Mo2Te3S (Cm), ultrathin sheet, N = 2 layers by r2SCAN+rVV10 -> cleavage energy 0.38 J/m²
SiGe2N4 (P21/m), neutral vacant silicon site, relative to the pure elements, supercell of 28 atoms by PBEsol -> defect formation energy 11.73 eV
ZnTiAs2S8 (C2) by LDA (remark: doubtful: it includes the strain energy of another functional's geometry) -> energy of formation -0.46 eV per atom
FeBiI (Pmn21), (100) surface, 9.3 Å film by PBEsol -> surface energy 0.53 J/m²
Pt2GeSi(100) (Pmma), 9.9 Å slab by PBE -> work function 4.76 eV
NbW3S3Se4Te (Cm) by rev-vdW-DF2 -> energy of formation -0.70 eV per atom
InGaTe5 (I-4), (100) surface, 11.9 Å film by r2SCAN -> electron affinity 4.36 eV
NbWSe4 (P-6m2), neutral niobium-on-tungsten antisite defect, relative to the pure elements, supercell of 24 atoms by optB88-vdW (remark: doubtful: it includes the strain energy of another functional's geometry) -> defect formation energy -1.07 eV
In2Ga2AsP3 (Pm) by PBE -> energy of mixing from InGaP2 and InGaAs2 in the Pmc21 structure 1.325 meV/atom
HfZrO4(001) (P21/c), 10.7 Å slab by PBEsol -> electron affinity 3.02 eV
YScAlN3 (P3m1) by r2SCAN -> computed widest gap near the Fermi level 0.770 eV, computed gap between filled and empty levels 0.770 eV
NiBr2 (R-3m), sheet, 1 layer by LDA -> largest spin moment on one atom 1.308 μB
PtPdGeSi(010) (Pmc21), 6.1 Å slab by PBEsol -> mean distance to the nearest neighbour 2.420 Å, distance between the film's outermost nuclei 4.795 Å, shortest distance between two atoms 2.361 Å
NbWGeSi3(010) (Amm2), 4.6 Å slab by PBEsol -> mean distance to the nearest neighbour 2.531 Å, distance between the film's outermost nuclei 2.615 Å, shortest distance between two atoms 2.489 Å
C (Fd-3m), neutral interstitial hydrogen atom, 32 atoms/cell by r2SCAN+D4 -> net spin moment of the cell 1 μB, largest spin moment on one atom 0.136 μB
Cd3F2Br4(100) (I4/mmm), 12.2 Å slab by PBE+D4 (remark: doubtful: it includes the strain energy of another functional's geometry) -> surface energy 0.20 J/m²
CuCrAsBr(11-20) (R3m), 3.7 Å slab by PBE -> largest spin moment on one atom 2.998 μB
TiAl (C2/m), niobium on the titanium site, 1 out of 18 by r2SCAN -> substitution energy 0.34 eV
GeGaSbTe4 (R3m), ultrathin sheet, 1L nanosheet by rVV10 (remark: doubtful) -> work function 5.00 eV
MnFePtNi (P4mm) by PBEsol -> volume 12.6 Å³ per atom
CoNi3Si8 (Pmmm), gallium on the silicon site (next to 4 Ni), 1 out of 16 by PBE -> density of states within about 0.4 eV of the Fermi level 0.177 states/eV per atom
NbVN2 (P-6m2) by PET-OMat-S (machine-learned potential) -> energy of formation -1.02 eV per atom
YMn6Sn3SiGe2 (P-6m2) by PBE -> density 7.630 g/cm³, mean distance to the nearest neighbour 2.622 Å, lattice constant a 5.297 Å, lattice constant c 8.491 Å, mean distance from Sn to its 8 nearest neighbours 2.782 Å, mean distance from Si to its 8 nearest neighbours 2.752 Å
LaSO(110) (Cmce), 5.4 Å slab by LDA -> electron affinity 2.07 eV
Hf2CSn MAX phase (P63/mmc), N substituting for C, 25% N by r2SCAN -> density of states within about 0.4 eV of the Fermi level 0.342 states/eV per atom
CuSnO2 (P4mm), ultrathin sheet, 1L nanosheet by rev-vdW-DF2 -> cleavage energy 0.25 J/m²
InTiF4(110) (P-43m), 7.3 Å slab by PBE (remark: doubtful: the cells may differ in a second way, such as a distortion that only some of them made, so their differences needn't come from the stated change) -> surface energy 0.03 J/m²
BaZnAsF (P4/nmm), (100) surface, 4.2 Å film by PET-MAD-S 1.6 (machine-learned potential) -> surface energy 0.65 J/m²
Cd2PbO4 (I4/mmm) by SevenNet-l3i5 (machine-learned potential) -> highest zone-centre vibration of the computed cell 636.6 cm⁻¹
CuZnO2 (P3m1), nitrogen on the oxygen site (site 3 of 6), 1 out of 18 by r2SCAN+D3(BJ)-ATM -> substitution energy 4.02 eV
PtPdSi2 (Pmn21), (100) surface, 3.5 Å film by PBE (remark: doubtful: it includes the strain energy of another functional's geometry) -> surface energy 1.30 J/m²
Si2CGe (P3m1), bismuth on the germanium site, 1 out of 9 by r2SCAN -> density of states within about 0.4 eV of the Fermi level 0.208 states/eV per atom